Calculated properties

Compound  Space group  Case  Theory  Remark  Result
rhombohedral CdSb2Se2S2  R-3m  -  Meep, on r2SCAN+D4 with the gap of HSE06  -  wire-grid extinction ratio at 365 nm 52.5 dB; wire-grid transmittance at 365 nm 58 %
rhombohedral CdAl4As4S  R3m  -  DFT (r2SCAN)  -  volume 23.2 Å³ per atom
hexagonal NbC8  P6/mmm  (10-12) slab  DFT (r2SCAN)  -  surface energy 0.30 J/m²
monoclinic Cs5SiBiAs2  P21/m  temperature: 300  Boltzmann equation in PET-MAD, on a structure that the potential relaxed and DFT didn't  -  share of the lattice thermal conductivity that is tunnelling between modes at 300 K by the Boltzmann equation in a learned potential 43.13 %; share of the heat-carrying phonons' scattering that is by four-phonon collisions at 300 K by the Boltzmann equation in a learned potential 22.2 %; free path beyond which half of the heat is carried at 300 K by the Boltzmann equation in a learned potential 3.2 nm; lattice thermal conductivity along a at 300 K by the Boltzmann equation in a learned potential 0.16 W/(m K); lattice thermal conductivity along b at 300 K by the Boltzmann equation in a learned potential 0.30 W/(m K); lattice thermal conductivity along c at 300 K by the Boltzmann equation in a learned potential 0.19 W/(m K)
monoclinic Li3NiIr5Zn  Cm  (40-1) slab, spin-unpolarized  DFT (PBEsol)  -  surface energy 1.80 J/m²
MnCrNbO6  P312  gap: HSE06, wavelength: 193, thickness: 500  r2SCAN with independent particles and HSE06's gap, where absorption reaches 1 per μm  by direct transitions alone, 0.11 eV above the indirect gap  photon energy at which absorption reaches 1 per μm 2.66 eV
tetragonal LiNiRhSb  P4/nmm  (113) slab, spin-unpolarized  DFT (r2SCAN)  -  work function 4.04 eV
orthorhombic LuTe2S  Cmcm  -  r2SCAN+rVV10  -  net magnetic moment 0.00 μB per atom